Q: What does DFT-r2SCAN give for a vanadium dopant on a Mg site in MgAl2O4 spinel?
A: The Q_Bader(V), q = +3 is 2.30 e, the Q_Bader(V), q = +2 is 2.15 e, the Q_Bader(V), q = +1 is 1.90 e, the Q_Bader(V), q = 0 is 1.50 e and the Q_Bader(V), q = -1 is 0.96 e.

Task: estimate the LC-ωPBE-D3(BJ)/SMD//B3LYP-D4 result for Sn(OH)2F–OSn(OH)3 + H3O⁺(aq) (Sn–O acid hydrolysis, SnO2 cluster model) (3 further explicit waters, etchant at 1 mol/L, hydrolysis) (remark: this method missed its lab check; the metal has fewer neighbors than in many solids, so may react far more easily than its film; the metal may hold too few waters; ωB97M-V's barriers on metals are below measured ones; forms with a further bridge, which can be much lower, were left out).
Answer: ΔG‡ at 25 °C (maximum rise in G from the reactants or any prior minimum) 51.7 kJ mol⁻¹ and common logarithm of the transition-state theory (TST) rate per bond per second in 1 molar etchant at 25 °C 3.7

Task: estimate the HSE06 (partly with r2SCAN force constants) + T-matrix and Boltzmann transport result for a C dopant on an O site in ZnO (charge +4, C relaxed off the site, like an interstitial beside a vacancy, no free-carrier scattering, 1e20 defects/cm³) (remark: the same calculation in r2SCAN missed its lab check on dopants that give free carriers; the defect's scattering is probably a little low; from a small supercell, whose images affect the defect strongly; rough, as an atom is too loosely held to be harmonic; the force constants are rough).
Answer: ⟨τph-def⁻¹⟩ at 1.5 THz 170 ns⁻¹, ⟨τph-def⁻¹⟩ at 2 THz 110 ns⁻¹, ⟨τph-def⁻¹⟩ at 3 THz 180 ns⁻¹ and ⟨τph-def⁻¹⟩ at 4 THz 170 ns⁻¹

Task: estimate the DLPNO-CCSD(T)/CBS//B3LYP-D4 plus ωB97M-V/SMD solvation result for the aqueous-phase HF2⁻ + SiF3-SiH2CH3 step cleaving the Si-Si bond (cluster representation of carbon-doped silicon) (3 further explicit waters, etchant at 1 mol/L, associative path) (remark: this method missed its lab check).
Answer: ΔG_TS1 relative to the sum of the isolated reactants (Si–F bond making, T = 25 °C) 16.6 kJ mol⁻¹, relative Gibbs energy of intermediate 1 (adduct, 25 °C, separated reactants = 0) -6.6 kJ mol⁻¹, ΔG(TS2, Si–F formation + H transfer) vs. separated reactants at 25 °C 28.7 kJ mol⁻¹, Gibbs free energy of the second intermediate (adduct) relative to the separated reactants at 25 °C 22.5 kJ mol⁻¹, Gibbs energy of the third transition state relative to the separated reactants (Si-Si breaks and 2 H transfers, 25 °C) 87.5 kJ/mol and G_rel of the product complex (25 °C, reference: infinitely separated reactants) -149.8 kJ mol⁻¹

Q: What does DD-PBE0 on HSE06 geometries give for a defect pair of a Ga dopant on a Zr site and a Ta dopant on a Zr site in monoclinic ZrO2 in P21/c (charge +1, spin 1/2, about C1 symmetry, nucleus: Ta with 7 O at 1.95 to 2.26 Å, part of the defect, 4.1 Å from the atom with the most spin) (remark: transition-metal guests' couplings missed their lab check; a lower, rearranged state exists; the PAW potential made test molecules' isotropic parts too large; the isotropic part lacks core polarization)?
A: The ¹⁸¹Ta isotropic hyperfine constant a is 0.76 MHz.

Task: estimate the DFT-r2SCAN result for H_i near the SiO2/4H-SiC(11-20) interface (4.3 Å into the amorphous SiO2 from interface 1, bonded to 1 O at charge +1, bonded to 1 Si at charge -1, Fermi level at the VBM of 4H-SiC, against H2 molecules) (remark: one site in one model; not checked against measurements).
Answer: formation energy, charge state -1 3.44 eV

Task: estimate the DFT-r2SCAN result for a defect pair of a Ta dopant on a W site and an interstitial H atom in 2H-WS2 in P63/mmc (2H polytype, at the measured lattice, charge 0) (remark: such values missed their lab check, which had only other elements).
Answer: initial-state EB(defective) − EB(pristine) for S 2p, averaged over 4 atoms 2.3 Å from the defect center -0.18 eV, initial-state EB(defective) − EB(pristine) for W 4f, averaged over 2 atoms 2.4 Å from the defect center 0.34 eV, sulfur 2p initial-state chemical shift in binding energy, referenced to the perfect lattice and averaged over the 2 atoms in the lower-valued of 2 distinct sets lying 3.2 Å from the centre of the defect -0.28 eV, S 2p BE(defective) − BE(pristine), initial state only, 2-atom mean for the higher-valued of 2 kinds of site at 3.2 Å from the defect centre 0.14 eV, initial-state EB(defective) − EB(pristine) for W 4f, averaged over 2 atoms 3.3 Å from the defect center -0.06 eV and initial-state EB(defective) − EB(pristine) for W 4f, averaged over 2 atoms 4.0 Å from the defect center -0.12 eV

Q: What does DFT-r2SCAN give for La migration by the vacancy mechanism in Ta in Im-3m (on Ta's site, paired with a vacancy of Ta)?
A: The QTAIM charge of La in the ground-state configuration is 0.39 e, the magnetic moment of the lanthanum atom in the minimum-energy configuration is 0 μB, the defect-induced volume change upon relaxation, lowest-energy state is 0.9 Å^3 and the shortest La-Ta distance in the lowest-energy state is 2.81 Å.